First-principles data

With SevenNet-l3i5 (machine-learned potential), we obtain for an Al atom occupying a Cd lattice site (site 2 of 6) in Cd1 O1 (P3m1) (1 in 24) an energy of substitution of -4.51 eV.
Calculations on Nb substituting for Ba in Ba2BiTaO6 (R-3) (1 in 6) with r2SCAN+D3(BJ) yield an energy of substitution of 4.16 eV.
With HSE06 hybrid DFT, we obtain for a Bi atom occupying a Si lattice site (next to 1 Ge, 4 Si and 5 W) in Ge1 Si5 W3 (Fmm2) (1 in 15) (remark: doubtful: it includes the strain energy of another functional's geometry) an energy of substitution of 4.40 eV.
Calculations on Mo substituting for Pd in L12 Pd3Sn (Pm-3m) (1 in 24) with GGA-PBEsol (remark: doubtful) yield an energy of substitution of 2.10 eV.
Calculations on a Hf atom occupying a Sc lattice site (10-fold site) in Pd1 Sc2 Zn5 (P2$_1$/m) (1 in 8) with r2SCAN+D3(BJ) yield an energy of substitution of 0.52 eV.
With r2SCAN meta-GGA, we obtain for Si substituting for B (site 2 of 4) in B3P2As (Pmm2) (1 in 12) an energy of substitution of 2.34 eV.
Calculations on an Ir atom occupying an Al lattice site in β-Al$_2$TiO$_5$ (Cmcm) (1 in 12) with HSE06 hybrid DFT yield an energy of substitution of 7.40 eV.
Calculations on a Ta atom occupying a Ti lattice site in C5 Hf4 Ti1 (I4/m) (1 in 4) with GGA-PBEsol yield an energy of substitution of -0.22 eV.
With DFT-LDA, we obtain for Pb substituting for Sn (site 2 of 3) in Ca2AgZn3Sn4 (C222) (1 in 12) an energy of substitution of 0.16 eV.
Calculations on a S atom occupying a C lattice site in B2 C1 Lu1 (Pbam) (1 in 8) with r2SCAN meta-GGA yield an energy of substitution of 1.99 eV.
Calculations on a Se atom occupying a Te lattice site in In1 Ni5 Te1 (P4/mmm) (1 in 4) with DFT-LDA (remark: doubtful: it includes the strain energy of another functional's geometry) yield an energy of substitution of -0.27 eV.
With PET-OMat-S (machine-learned potential), we obtain for a Ba atom occupying a Sr lattice site in B2 Cu2 O6 Sr1 (I4/mcm) (1 in 4) (remark: not the ground state) an energy of substitution of 0.16 eV.
Calculations on an Ag atom occupying an Au lattice site (4-fold site) in Al4 Au3 Ir1 La2 (C222) (1 in 9) with r2SCAN meta-GGA yield an energy of substitution of 0.89 eV.
With r2SCAN meta-GGA, we obtain for a Mn atom occupying a Fe lattice site (site 2 of 2) in 6H-BaFeO$_3$ (1 in 6) an energy of substitution of -1.93 eV.
Calculations on a Cd atom occupying a Cu lattice site in Au4 Cu1 Ga2 Sr1 (R-3m) (1 in 4) with r2SCAN+SOC (remark: doubtful: it includes the strain energy of another functional's geometry) yield an energy of substitution of 0.08 eV.
With GGA-PBEsol, we obtain for a Ga atom occupying an Ag lattice site in chalcopyrite AgAlSe$_2$ (1 in 8) an energy of substitution of 0.87 eV.
Calculations on a Li atom occupying a Zn lattice site in In2 Sr2 Zn1 (C2/m) (1 in 6) with HSE06 hybrid DFT (remark: doubtful: it includes the strain energy of another functional's geometry) yield an energy of substitution of 0.22 eV.
With HSE06 hybrid DFT, we obtain for a Ca atom occupying a Mg lattice site (next to 2 Ir, 5 La, 4 Mg and 1 Rh) in Ir1 La2 Mg4 Rh1 (Amm2) (1 in 12) an energy of substitution of 0.62 eV.
With r2SCAN meta-GGA, we obtain for Ti substituting for Zr in Zr2Co (I4/mcm) (1 in 16) an energy of substitution of 0.14 eV.
Calculations on a Cd atom occupying a Bi lattice site in Bi3 Ca5 (P6$_3$/mcm) (1 in 12) with r2SCAN meta-GGA yield an energy of substitution of 2.09 eV.
Calculations on a Br atom occupying a S lattice site (site 1 of 2) in 4H-ZnS (P6$_3$mc) (1 in 16) with GGA-PBEsol yield an energy of substitution of 2.06 eV.
Calculations on a N atom occupying a Se lattice site (site 2 of 4) in Bi1 Sb3 Se4 Te2 (Cm) (1 in 12) with PET-OMat-S+D3(BJ) (machine-learned potential) yield an energy of substitution of 2.24 eV.
Calculations on a Te atom occupying a Se lattice site (next to 1 Nb and 2 Zr) in a sheet of Nb1 Se6 Zr2 (1 in 18) with r2SCAN meta-GGA yield an energy of substitution of 0.78 eV.
Calculations on a Mn atom occupying a Ti lattice site in In1 Ti2 (I4/mmm) (1 in 18) with PET-OMat-S (machine-learned potential) yield an energy of substitution of 0.49 eV.
Calculations on a Sn atom occupying a Mo lattice site in wolframite-type ZnMoO$_4$ (1 in 4) with GGA-PBEsol yield an energy of substitution of 5.70 eV.
Calculations on a Ga atom occupying a vanadium lattice site in orthorhombic V$_2$O$_5$ (Pmmn) (1 in 8) with r2SCAN meta-GGA (remark: doubtful: two programs disagree under PBEsol) yield an energy of substitution of 5.90 eV.
With r2SCAN meta-GGA, we obtain for an As atom occupying a S lattice site in S1 Se3 Zn4 (P-43m) (1 in 4) an energy of substitution of 2.46 eV.
Calculations on Ir substituting for Pt in PtN2 (Pa-3) (1 in 8) with DFT-LDA (remark: doubtful: it includes the strain energy of another functional's geometry) yield an energy of substitution of 0.37 eV.
With TM, we obtain for a Nb atom occupying a vanadium lattice site in Mo1 V1 (Pm-3m) (1 in 16) an energy of substitution of 0.23 eV.
With MACE-MPA-0 (machine-learned potential), we obtain for Pb substituting for Si in Nb5Si3 (P63/mcm) (1 in 12) an energy of substitution of 2.97 eV.
With DFT-LDA, we obtain for a N atom occupying an O lattice site (next to 2 Sb and 1 Sc) in O4 Sb1 Sc1 (C2/c) (1 in 16) (remark: doubtful: it includes the strain energy of another functional's geometry) an energy of substitution of 5.10 eV.
Calculations on a Ga atom occupying a Sn lattice site (10-fold site) in Ag1 Pd2 Sn4 (R-3m) (1 in 16) with r2SCAN+SOC (remark: doubtful: it includes the strain energy of another functional's geometry) yield an energy of substitution of -0.10 eV.